Calculated properties

| Compound | System | Functional | Remark | Result |
|---|---|---|---|---|
| splitting of chemisorbed SiCl₄ into adsorbed SiCl₃ and a chlorine adatom on Si-terminated NbSi₂(10-12) | - | RPBE//rev-vdW-DF2 | not checked against measurements | reaction energy E_rxn, non-interacting separate adsorbates -0.57 eV |
| *CHC → *C2 + *H on the Al/Co-terminated CoAl(110) facet | - | RPBE//rev-vdW-DF2 | not checked against measurements; the program warned about an electronic state | reaction energy E_rxn, non-interacting separate adsorbates 0.35 eV |
| CH₂NH₂* → CH₂NH* + H* on Ru(10-11) | - | r²SCAN+rVV10//rev-vdW-DF2 | not checked against measurements | reaction energy E_rxn, non-interacting separate adsorbates -0.66 eV |
| cyclo[CH₂CH₂CH₂CH₂CH₂]* + * → cyclo[CH₂CH₂CH₂CH₂CH]* + H* over Mo(111) | - | RPBE//rev-vdW-DF2 | not checked against measurements | reaction energy E_rxn, non-interacting separate adsorbates 0.00 eV |
| hydroxylated m-ZrO₂(-111) slab carrying 4.5 bridging OH per nm² | reaction O-H* + MoOCl4 → O-MoOCl3* + HCl, slab cell with a surface area of 1.33 nm² | rev-vdW-DF2//r²SCAN+rVV10 | not checked against measurements | E(separated products) − E(separated reactants) -1.96 eV |
| reaction MoCl* → Mo* + Cl* on Si-terminated tetragonal MoSi2(112) precovered with 7.3 Si per nm² | lateral cell area: 1.24 nm² | r²SCAN+rVV10//rev-vdW-DF2 | this method puts whole depositions too far uphill; the surface itself rearranges; the layer rearranges into a higher form than its reference, and a lower one may exist; the layer rearranges into a lower form than its reference; the search may have missed a lower arrangement of the layer; the products may have a lower form, or attract | reaction energy E_rxn, non-interacting separate adsorbates -0.07 eV |
| Si(111), with one Cl on each top Si atom | etch step H(g) → H (on the site's own Si), with the surface's Si-Si (the named bond) parted (the first reaction of H• near the Si-Si back bond of (*Si)2SiCl2; once the site has reacted with 1 Cl2), 1.15 nm² cell | HSE06-D3(BJ)//r²SCAN+rVV10 | not checked against measurements; an adsorbed atom starts beneath the surface; includes the strain of a crowded layer; its electronic state is in doubt; the path was followed in a higher electronic state | energy change from the separated reactants to the product -2.18 eV |
| the reaction Al(C2H5)2(dmap)* → Al(C2H5)2* + dmap* on Al/Ni-terminated NiAl(110) | dmap: 1-dimethylamino-2-propoxide | optB88-vdW//rev-vdW-DF2 | this method puts whole depositions too far uphill | reaction energy E_rxn, non-interacting separate adsorbates 0.55 eV |